Calculated properties

TaPt12Al3 (P4/mmm), neutral B interstitial, 32-atom cell by PBEsol → DOS within ~0.4 eV of E_F 0.329 states/eV per atom
PrScPt2Ge2 (C2/m) by SOGGA11 → DOS within ~0.4 eV of E_F 1.110 states/eV per atom, spin polarization ratio near the Fermi energy 63.72 %, max. atomic spin moment m_s 1.878 μ_B
AlB2-type tantalum diboride, cerium-on-tantalum substitution, 12.5% Ce by r2SCAN → DOS within ~0.4 eV of E_F 0.352 states/eV per atom
Ti5Pt3 (Cmmm), zinc-on-platinum substitution (next to 4 Pt and 8 Ti), 1 in 12 by r2SCAN+rVV10 → DOS within ~0.4 eV of E_F 1.103 states/eV per atom
Sc2PAs (R-3m), antimony-on-phosphorus substitution, 1 in 13 by LDA → DOS within ~0.4 eV of E_F 0.170 states/eV per atom
Sc2CuAl (P4/mmm), zirconium-on-scandium substitution, 6.25% Zr by r2SCAN → DOS within ~0.4 eV of E_F 0.639 states/eV per atom
AlInCu (Ima2) by WC → DOS within ~0.4 eV of E_F 0.352 states/eV per atom
La2MnIr3Si4 (C222), arsenic-on-silicon substitution (site 3 of 3), 1 in 12 by PBEsol → DOS within ~0.4 eV of E_F 0.687 states/eV per atom, spin polarization ratio near the Fermi energy -12.79 %, total spin magnetic moment of the cell 6.661 μ_B, max. atomic spin moment m_s 2.333 μ_B